Ca₂ZnGa₃Al₄ in P-4m2, neutral Al-on-Ga antisite defect (4-fold site), simulation box of 30 atoms by HSE06 hybrid DFT → density of states within about 0.4 eV of the Fermi level 0.204 states/eV per atom